Computed values

Calculations on ScSbSeTe₂ (space group C2/m) with DFT-LDA yield a density of states N(E) averaged over approximately EF ± 0.4 eV of 0.207 states/eV per atom.